DFT results

SiMe3(NMe2) adsorbed on bare α-Al2O3(1-102), coverage 0.82 per nm², intact | r2SCAN+rVV10 | shortest bond from adsorbate N to surface Al 2.06 Å | largest change in Si-N bond length on adsorption 0.111 Å | largest change in C-N bond length on adsorption 0.045 Å | largest change in Si-C bond length on adsorption -0.013 Å